DFT results

Formula & Space group & Functional & Atomic volume [Å^3/atom] \\
\hline
BAl3Sb4 & Pmm2 & DFT-PBEsol & 25.4 \\